- Sr0.312Ba2.688GeO in Pnma, configurationally random alloy: r2SCAN+rVV10 mean nearest neighbour distances (Ba–O) 2.72 Å, mean nearest neighbour distances (Sr–O) 2.58 Å